Simulation summary

Sc2In in P6_3/mmc by WC -> density of electronic states g(E) within roughly 0.2 eV on either side of the Fermi level 1.472 states/eV per atom
TaAsF in P3m1, fixed TaPF cell by PBE+rVV10L -> density of electronic states g(E) within roughly 0.2 eV on either side of the Fermi level 0.733 states/eV per atom, average Fermi velocity 3.361 10⁵ m/s
Au2Cu2In3Sn in Pmm2 by LDA (VWN) -> density of electronic states g(E) within roughly 0.2 eV on either side of the Fermi level 0.334 states/eV per atom
HfTiGeSi3 in C2 by DFT (LDA) -> density of electronic states g(E) within roughly 0.2 eV on either side of the Fermi level 0.349 states/eV per atom
CuMgO2 in P-6m2 by RPBE -> density of electronic states g(E) within roughly 0.2 eV on either side of the Fermi level 0.484 states/eV per atom, average Fermi velocity 2.819 10⁵ m/s
Si5C in I-4m2, [001] axis strained uniaxially by -1% by DFT-PBEsol -> density of electronic states g(E) within roughly 0.2 eV on either side of the Fermi level 0.063 states/eV per atom
TaCd3 in Pm-3m by DFT-r2SCAN -> density of electronic states g(E) within roughly 0.2 eV on either side of the Fermi level 0.351 states/eV per atom, average Fermi velocity 5.603 10⁵ m/s
MnCo in P-6m2 by TPSS -> density of electronic states g(E) within roughly 0.2 eV on either side of the Fermi level 1.305 states/eV per atom, average Fermi velocity 3.169 10⁵ m/s
beta-brass (CuZn) in Pm-3m by DFT (LDA) -> density of electronic states g(E) within roughly 0.2 eV on either side of the Fermi level 0.237 states/eV per atom, average Fermi velocity 13.74 10⁵ m/s
Hf3TiVN5 in Imm2 by DFT-PBEsol (remark: doubtful) -> density of electronic states g(E) within roughly 0.2 eV on either side of the Fermi level 0.542 states/eV per atom
CoRhAs in P-62m, pressure: 6 GPa by DFT-r2SCAN -> density of electronic states g(E) within roughly 0.2 eV on either side of the Fermi level 0.592 states/eV per atom, spin polarization near the Fermi level -60.54 %, highest spin moment of any atom 1.442 μ_B
ZnAl in Fd-3m by DFT-PBEsol -> density of electronic states g(E) within roughly 0.2 eV on either side of the Fermi level 0.351 states/eV per atom, average Fermi velocity 13.38 10⁵ m/s
Al2GaNAs2 in P3m1, fixed Al2GaNP2 cell by PBE+D3(BJ) -> density of electronic states g(E) within roughly 0.2 eV on either side of the Fermi level 0.087 states/eV per atom
Nb3Ir in Pm-3n, (001)-plane biaxial strain: +2.4%, cell clamped out of plane by DFT-PBEsol (remark: doubtful: the k-mesh, or the interpolation on it, may be too coarse) -> density of electronic states g(E) within roughly 0.2 eV on either side of the Fermi level 0.667 states/eV per atom
La2FeTiO6 in P4/mmm, pressure: 1.5 GPa by AM05 -> density of electronic states g(E) within roughly 0.2 eV on either side of the Fermi level 0.282 states/eV per atom, spin polarization near the Fermi level -67.59 %, highest spin moment of any atom 3.130 μ_B
WTi2Se6 in C2/m by GFN1-xTB (tight binding) (remark: doubtful: it relaxed to a cell whose proportions differ from the given one's by over 8%) -> density of electronic states g(E) within roughly 0.2 eV on either side of the Fermi level 0.962 states/eV per atom, G_Hill 18.82 GPa, VRH Young's modulus 49.64 GPa, ν_VRH 0.319